Calculated properties

According to PBEsol, ZrWMo2N4 [P2/m] (+2% biaxial strain in the (010) plane) has a first-shell N bond distance (max.) of 2.286 Å and a lattice strain perpendicular to the (010) planes of -1.477 %. According to PBE+D3(BJ), VSSe [P-3m1] has a total magnetic moment per atom of 0.28 μ_B/atom.